1. ferroelectric orthorhombic HfO2, Ti_Hf–O_i pair, most stable configuration of each charge state: DD-r2SCAN (remark: not checked against measurements) relaxation volume in charge state +2 with the Fermi level at the valence band maximum 2.3 Å3, relaxation volume ΔV_rel of the +2 charge state, Fermi energy at the conduction band edge 5.9 Å3, formation energy shift per percent of tensile biaxial (001) strain, q = +2, at EF = EV -51 meV/%, linear coefficient of E_f(ε) for uniaxial stress in the [100] direction, ε > 0 in tension, charge state +2, εF at the VBM -60 meV/%